{"formula": "ZnAl2O4 spinel", "sg": "Fd-3m", "xc": "HSE", "static dielectric constant": 8.6, "measured": "static permittivity = 8.5 (ceramic, at 12.3 GHz)"}